DFT results

| Crystal | Case | Functional | Remark | Minimum adsorbate–substrate bond length d(Ru–O) [Å] | Longest adsorbate–surface Ru–O bond [Å] | Vertical distance above the highest heavy atom of the adsorbate-free surface [Å] |
|---|---|---|---|---|---|---|
| amorphous SiO2 with a surface OH density of 4.1 nm⁻² | Ru atom (bonded to 2 O of the surface) of the adsorbed product of the step O-H* + O-Ru(C5H5)* → (O)2Ru* + CpH (earlier: RuCp2 binds at O-H and loses Cp as CpH), areal coverage of 0.69 per square nanometer | r²SCAN+rVV10 | one small patch, and a learned potential made the glass; the surface is metastable, as it has a lower form; the product may have lower forms | 1.91 | 1.92 | -0.1 |